First-principles data

According to PET-OMat-S (machine-learned potential), TiMo2 (space group #69) has an average volume per atom of 15.9 Å³ per atom. According to GFN1-xTB (tight binding), ordered InP0.2As0.8 (space group #8) has a K0 of 55 GPa. According to PBE, ScCdInC2 (space group #115) (remark: without LO-TO splitting) has a maximum zone-center phonon frequency (no LO-TO splitting) of 440 1/cm. According to PBE, Nd12Mn6Ga (space group #204) has an enthalpy of formation of 0.14 eV atom⁻¹. At the PBEsol level, ordered W0.2Mo0.8 (space group #69) (+1.8% shear strain between [001] and [010]) shows a density of states within about 0.2 eV of the Fermi energy of 0.599 states/eV per atom, a strain energy Es of 2.432 meV per atom and a τ_shear of 2.797 GPa. At the HSE06 level, PtPdSe2S2 (space group #14) shows a calculated energy band gap of 1.20 eV. According to PBEsol, ordered Hf0.25Zr0.75O2 (space group #115) (-1.5% biaxial strain in the (001) plane) has a strain energy Es of 9.679 meV per atom and a mean in-plane stress (negative in compression) of -9.138 GPa. According to MACE-MPA-0 (machine-learned potential), FeNiCdZn (space group Pmm2) (-2.4% biaxial strain in the (001) plane) has an average volume per atom of 14.3 Å³ per atom. According to PBEsol, TaTiSi4 (space group #22) (at 2.5 GPa) has a calculated energy band gap of 0.00 eV. According to PBE, IrCo3Si4 (space group #146) has a Voigt–Reuss–Hill shear modulus of 96.62 GPa, a Young's modulus (Voigt–Reuss–Hill average) of 253.6 GPa, a c11 of 347.5 GPa, a c12 of 159.4 GPa, a c13 of 156.0 GPa and a c33 of 391.6 GPa. According to PBE, lithium scandium tetrafluoride (LiScF4) (space group #166) (at 6 GPa) has a lattice parameter a of 3.658 Å, a unit cell dimension c of 16.44 Å, a density ρ of 3.345 g cm⁻³, a ⟨dNN⟩ of 2.079 Å, a smallest first-neighbour distance of lithium of 2.202 Å and a maximum first-shell bond length around lithium of 2.247 Å. According to PBE+D3(BJ), HfTaSnS6 (space group #156) (at 3 GPa) has a lattice parameter a of 3.491 Å, a unit cell dimension c of 16.62 Å, a density ρ of 6.346 g cm⁻³, a ⟨dNN⟩ of 2.508 Å, a smallest first-neighbour distance of hafnium of 2.507 Å and a maximum first-shell bond length around hafnium of 2.509 Å.